Simulation summary

## Al(CH3CH(CH2)CH3)(iPr-amd) adsorbed on Al/Ni-terminated NiAl(110), iPr-amd: N,N'-diisopropylacetamidinate
rev-vdW-DF2 results
closest Al(ads)–Ni(surf) contact: 2.38 Å
minimum Al-Al bond length between adsorbate and surface: 2.95 Å
closest N(ads)–Al(surf) contact: 2.18 Å
d_max(Al-C) within the adsorbate: 2.46 Å
maximum C–C bond distance in the adsorbate: 1.53 Å
d_max(Al-N) within the adsorbate: 2.04 Å

## AlMe2Cl adsorbate on pristine Ni(100), coverage 1.04 × 10¹⁴ cm⁻², molecular state
r2SCAN+rVV10 results
remark: at best metastable, as a reacted form is lower in r2SCAN+rVV10
shortest bond length between an Al atom of the adsorbate and an Ni atom of the surface: 2.33 Å
shortest bond length between an C atom of the adsorbate and an Ni atom of the surface: 2.04 Å
largest Δd(Al-C) on adsorption: 0.271 Å
largest Δd(Al-Cl) on adsorption: 0.023 Å
largest Δd(C-H) on adsorption: 0.016 Å

## AlMe3 adsorbed on bare NiSi(010), in the setting Pnma, whose b is the shortest axis, coverage 0.89 × 10¹⁴ cm⁻², molecular state
r2SCAN+rVV10 results
remark: the thin slab distorts; the surface is metastable, as it has a lower form; at best metastable, as a reacted form is lower in r2SCAN+rVV10
shortest bond length between an Al atom of the adsorbate and an Ni atom of the surface: 2.40 Å
shortest bond length between an C atom of the adsorbate and an Ni atom of the surface: 2.15 Å
largest Δd(Al-C) on adsorption: 0.188 Å
largest Δd(C-H) on adsorption: 0.013 Å